Simulation summary

rev-vdW-DF2//r2SCAN+rVV10 gives the reaction HfCl3* + F* → Hf vacancy + HfFCl3(g) at a top Hf atom (originally bonded to 5 F and 1 O) on am-HfO2 with 6.7 F per nm² of surface (1.19 nm² surface cell) (remark: not checked against measurements; a state may be metastable; one patch of a glass that a learned potential made; the surface is metastable, as it has a lower form) an E_des of the etch product of 3.26 eV. r2SCAN+rVV10 gives the reaction Al(HCOO)* + 2 F* → Al vacancy + AlF2(HCOO)(g) at a top Al atom (originally bonded to 2 O and 2 F) on amorphous Al2O3 with 7.2 F per nm² (1.11 nm² cell) (remark: not checked against measurements; one patch of a glass that a learned potential made; the surface is metastable, as it has a lower form) an E_des of the etch product of 3.23 eV. ωB97M-V//r2SCAN+rVV10 gives the reaction AlI3* → AlI3(g) at the added Al atom (originally bonded to 5 F) on alpha-AlF3 (01-12) slab with one surplus AlF3 formula unit on the surface (1.92 nm² surface cell) (remark: not checked against measurements; a state may be metastable) an E_des of the etch product of 2.70 eV. HSE06-D3(BJ)//r2SCAN+rVV10 gives the reaction ZnCl2(NMe3)2* + 2 H* (on O) → Zn vacancy holding 2 H + ZnCl2(NMe3)2(g) at a top Zn atom (originally bonded to 3 O) on bare (10-10) face of hexagonal wurtzite ZnO (1.34 nm² surface cell) (remark: not checked against measurements; a state may be metastable) an E_des of the etch product of 2.80 eV.